DFT results

GGA-PBE gives LaPt (Cmcm) a volume of 25.6 Å³ per atom.

r²SCAN predicts that K1 Mg1 Te3 Y1 (Cmcm, No. 63) has a volume of 35.0 Å³ per atom.

r2SCAN+U gives C1 Cs3 Ni1 O5 (P-1, No. 2) a volume of 21.9 Å³ per atom.

r²SCAN gives Al1 Mg1 Mn2 Ni4 (P4/mmm, No. 123) a volume of 12.4 Å³ per atom.